First-principles data

MnP-type NiSi(010) roughened by a compact island of about half a monolayer of its own atoms, slab supercell with a 114 Å² surface area per side
functional: PBEsol + Boltzmann transport
remark: the same calculation in r2SCAN missed its lab check on pure metals
surface diffuseness 1 − p (0 = fully specular): 0.833
direction-averaged (ρ − ρ_bulk)·d per surface of a thick film: 18.10 μΩ cm nm
surface-scattering contribution to the resistivity–thickness product per surface, thick-film limit, current along [100]: 13.49 μΩ cm nm
surface-scattering contribution to the resistivity–thickness product per surface, thick-film limit, current along [001]: 22.71 μΩ cm nm

C15 ZrMo2 (Fd-3m), averaged over orientations, single crystal with fully diffuse surfaces
functional: r²SCAN + a Boltzmann size-effect model
remark: not checked against measurements; its bulk resistivity comes from a calculation that missed its lab check
295 K resistivity of a square nanowire, 5 nm × 5 nm cross-section: 36.4 micro-ohm cm
295 K resistivity of a square nanowire, 10 nm × 10 nm cross-section: 24.5 micro-ohm cm
295 K resistivity of a square nanowire, 20 nm × 20 nm cross-section: 18.5 micro-ohm cm
295 K resistivity of a square nanowire, 50 nm × 50 nm cross-section: 15.0 micro-ohm cm

reaction NiCl* → Ni* + Cl* on Al/Ni-terminated NiAl(110) precovered with 6.4 CH per nm², surface cell area 0.94 nm²
functional: rev-vdW-DF2
remark: this method missed its lab check on clean surfaces' barriers; the layer rearranges into a lower form than its reference; the surface itself rearranges; the layer has a lower arrangement that the search missed; counts from the reactant's rearranged layer
reverse activation energy relative to the separately adsorbed products: 0.49 eV

gallium-doped tetragonal Hf0.5Zr0.5O2 (space group P42/nmc) with Ga on 12.5% of its cation sites and compensating vacancies on 3.12% of its O sites, epitaxial constraint: polar phase (111), biaxial strain 0%, orientation of lowest energy for this phase, 1 SQS, Hf14Zr14Ga4O62
functional: LDA
remark: the same calculation in r2SCAN+rVV10 missed its lab check; the tetragonal cell is distorted, and is tetragonal only on average; linear only in small fields
εr^S (static, mean): 29.0
clamped static out-of-plane κ for a fourfold axis about 55° to the film normal: 33.4
minimum principal value of the static relative permittivity tensor at fixed strain: 23.5
intermediate principal static dielectric constant (strain-clamped): 29.1
largest principal low-frequency dielectric constant, clamped (fixed strain): 34.6